{"compound": "In2N2Sr3Zr3", "space_group": "P-4m2", "method": "PET-MAD-S 1.6 (machine-learned potential)", "energy of formation [eV/atom]": -0.7}
{"compound": "ordered Ta0.5Nb0.5WCN", "space_group": "Pmm2", "system": "+3% biaxial strain in the (001) plane", "method": "DFT-PBEsol", "volume [Å³/atom]": 11}
{"compound": "W3MoO12", "space_group": "Pmm2", "system": "-0.75% biaxial strain in the (100) plane", "method": "DFT (LDA)", "remark": "doubtful: the gap is so narrow that the bands may be crossed or inverted", "calculated band gap [eV]": 0.1}
{"compound": "ordered InP0.25As0.5Sb0.25", "space_group": "Pm", "method": "PET-MAD-S 1.6 (machine-learned potential)", "volume [Å³/atom]": 29}
{"compound": "AlAsMg10", "space_group": "Amm2", "system": "-2.4% uniaxial strain along [010]", "method": "DFT-PBEsol", "longest distance from Mg to its first shell of neighbours [Å]": 3.267, "mean transverse strain [%]": 0.579}
{"compound": "HgSb2Si", "space_group": "R3m", "method": "PET-OMAD-S (machine-learned potential)", "remark": "without LO-TO splitting", "top optical phonon [cm-1]": 328}
{"compound": "AgCuZr4", "space_group": "C2/m", "system": "+2.25% uniaxial strain along [010]", "method": "DFT (LDA)", "density of states within about 0.2 eV of the Fermi level [states/eV per atom]": 0.673}
{"compound": "AgMo", "space_group": "Cmmm", "system": "-1% uniaxial strain along [001]", "method": "DFT-PBEsol", "density of states within about 0.2 eV of the Fermi level [states/eV per atom]": 0.712, "mean Fermi velocity [10⁵ m/s]": 5.617, "energy relative to the unstrained cell [meV/atom]": 1.042, "uniaxial stress, positive in tension [GPa]": -1.970}
{"compound": "ordered AlP0.25Sb0.5As0.25", "space_group": "Pmm2", "system": "at 4 GPa", "method": "PET-MAD-S 1.6 (machine-learned potential)", "lowest optical phonon at the zone centre (negative if imaginary) [cm⁻¹]": 60.96}
{"compound": "ordered YSc0.5In0.5N2", "space_group": "R3m", "system": "-3% biaxial strain in the (0001) plane", "method": "DFT-PBEsol", "mean electron mass [m_e]": 0.33}
{"compound": "hcp Co", "space_group": "P6_3/mmc", "method": "DFT-PBEsol", "density of states within about 0.2 eV of the Fermi level [states/eV per atom]": 0.839, "mean Fermi velocity [10⁵ m/s]": 3.784, "spin polarisation near the Fermi level [%]": -61.19, "shear modulus (Hill average) [GPa]": 120.9, "Young's modulus (Hill average) [GPa]": 311.2, "elastic constant C11 [GPa]": 412.7, "experiment": "shear modulus 76.5 GPa, Young's modulus 207 GPa (298 K), C11 307 GPa (hcp, 298 K)"}
{"compound": "F2HfTe", "space_group": "P4/mmm", "method": "PET-MAD-S 1.6 (machine-learned potential)", "elastic constant C44 [GPa]": 22.34, "Poisson's ratio (Hill average)": 0.294, "longitudinal speed of sound in a polycrystal [km/s]": 4.727, "transverse speed of sound in a polycrystal [km/s]": 2.552, "elastic Debye temperature [K]": 294.1}